Simulation summary

GGA-PBEsol run on La4Pd2Zn2BC (I4/mmm), -2.4% uniaxial strain along [100] finished: calculated E_g = 0.00 eV
r²SCAN run on orthorhombic MgSiN₂, under biaxial strain of +0.8% in the (001) plane finished: calculated E_g = 4.63 eV; vs measured: unstrained MgSiN2 (Pna21): band gap 5.6 eV (X-ray emission and absorption)
HSE run on ZrAuAg (I4mm, #107) finished: calculated E_g = 0.00 eV
HSE run on SrHfCoAs₂ (I4̄m2, #119) finished: calculated E_g = 0.00 eV